Simulation summary

monoclinic H2V2O5(100) surface (space group C2/m), 11.9 Å slab
functional: MACE-MPA-0 (machine-learned potential)
surface energy γ: 0.50 J m-2

orthorhombic NbWB(100) surface (space group Cmcm), 9.7 Å slab
functional: SevenNet-l3i5 (machine-learned potential)
surface energy γ: 3.65 J m-2

orthorhombic Cu2GeS2Se(010) surface (space group Imm2), 16.8 Å slab
functional: DFT-LDA
remark: doubtful: it includes the strain energy of another functional's geometry
surface energy γ: 0.64 J m-2

tetragonal NaTaN2(110) surface (space group I-42d), 7.5 Å slab
functional: DFT-LDA
remark: doubtful: it includes the strain energy of another functional's geometry
surface energy γ: 2.07 J m-2

Nb2WTiO8 (space group Cmmm), (100) surface, 10.2 Å film
functional: DFT (PBEsol)
surface energy γ: 0.95 J m-2

ScTi2PtN (space group I4/mcm), (100) surface, 11.4 Å film
functional: DFT (r2SCAN)
surface energy γ: 2.10 J m-2

rhombohedral CaHgI2(11-20) surface (space group R-3m), 19.7 Å slab
functional: PET-OMat-S (machine-learned potential)
surface energy γ: 0.15 J m-2

hexagonal Cr3N(11-20) surface (space group P6_322), 4.6 Å slab
functional: DFT (PBEsol)
remark: doubtful: this method may have relaxed the cell to another structure than the given one
surface energy γ: 3.06 J m-2

hexagonal HfTe(11-20) surface (space group P-6m2), 9.2 Å slab
functional: DFT-LDA
remark: doubtful: it includes the strain energy of another functional's geometry
surface energy γ: 1.29 J m-2

monoclinic IrSiTe(010) surface (space group P2_1/c), 6.3 Å slab
functional: DFT (PBEsol)
surface energy γ: 1.47 J m-2

Ta3W2Mo (space group P3m1), (11-20) surface, 9.1 Å film
functional: DFT (r2SCAN)
surface energy γ: 2.91 J m-2

monoclinic CdZn3Se2Te2(010) surface (space group Cm), 10.5 Å slab
functional: DFT (r2SCAN)
surface energy γ: 0.28 J m-2

SrPt2SnAs (space group P21/m), (010) surface, 8.9 Å film
functional: DFT-LDA
remark: doubtful: it includes the strain energy of another functional's geometry
surface energy γ: 1.00 J m-2

trigonal Rh3NiGa2(11-20) surface (space group P-3m1), 4.2 Å slab
functional: hybrid DFT (HSE06)
remark: doubtful: it includes the strain energy of another functional's geometry
surface energy γ: 1.94 J m-2

trigonal V2PdAgS4(11-20) surface (space group P-3m1), 4.7 Å slab
functional: DFT (r2SCAN)
surface energy γ: 1.05 J m-2

tetragonal Ta4VGe3(101) surface (space group I4/mcm), 11.1 Å slab
functional: HISS
remark: doubtful: it includes the strain energy of another functional's geometry
surface energy γ: 2.21 J m-2

rhombohedral Ta12Cr(10-11) surface (space group R-3m), 9.2 Å slab
functional: HSE12
remark: doubtful: it includes the strain energy of another functional's geometry
surface energy γ: 2.67 J m-2

rhombohedral La2Sc3(11-20) surface (space group R-3m), 3.4 Å slab
functional: r2SCAN+SOC
remark: doubtful: it includes the strain energy of another functional's geometry
surface energy γ: 1.07 J m-2

orthorhombic Ag2In(010) surface (space group Pnma), 6.3 Å slab
functional: hybrid DFT (HSE06)
remark: doubtful: it includes the strain energy of another functional's geometry
surface energy γ: 0.76 J m-2

tetragonal WIr8(001) surface (space group I4/mmm), 5.8 Å slab
functional: HISS
remark: doubtful: it includes the strain energy of another functional's geometry
surface energy γ: 4.00 J m-2

monoclinic Na2TiO3(001) surface (space group C2/c), 5.0 Å slab
functional: hybrid DFT (HSE06)
surface energy γ: 0.79 J m-2

rhombohedral RbBrF2(11-20) surface (space group R-3m), 9.1 Å slab
functional: optB88-vdW
remark: doubtful: it includes the strain energy of another functional's geometry
surface energy γ: 0.23 J m-2

hexagonal SrHOCl(11-20) surface (space group P6_3mc), 10.3 Å slab
functional: DFT (r2SCAN)
surface energy γ: 0.51 J m-2

orthorhombic ScZrGa4(010) surface (space group Imm2), 6.6 Å slab
functional: DFT (r2SCAN)
surface energy γ: 1.57 J m-2

orthorhombic ZrTiSi2(100) surface (space group Pmn2_1), 3.7 Å slab
functional: DFT (r2SCAN)
remark: doubtful: it includes the strain energy of another functional's geometry
surface energy γ: 1.96 J m-2

Cd4SSe2Te (space group I-42m), (100) surface, 12.2 Å film
functional: PET-OMAD-S (machine-learned potential)
remark: doubtful: the cell's symmetry or starting geometry may have kept it from a lower structure
surface energy γ: 0.64 J m-2

MoGe2 (space group P6222), (0001) surface, 6.7 Å film
functional: MACE-MPA-0 (machine-learned potential)
surface energy γ: 1.16 J m-2

Ba2SrReO6 (space group C2/m), (010) surface, 8.9 Å film
functional: MACE-MPA-0 (machine-learned potential)
surface energy γ: 0.80 J m-2

Pu2Pd2In (space group P4/mbm), (100) surface, 11.1 Å film
functional: hybrid DFT (HSE06)
remark: not the ground state; doubtful: it includes the strain energy of another functional's geometry
surface energy γ: 1.13 J m-2

Sc2IrAl (space group P4/mmm), (110) surface, 4.7 Å film
functional: DFT (PBEsol)
surface energy γ: 1.55 J m-2

trigonal Fe2Co3Ge(10-10) surface (space group P-3m1), 3.4 Å slab
functional: PET-OMat-S (machine-learned potential)
surface energy γ: 2.13 J m-2

cubic Fr2WBr6(111) surface (space group Fm-3m), 6.2 Å slab
functional: r2SCAN+rVV10
surface energy γ: 0.17 J m-2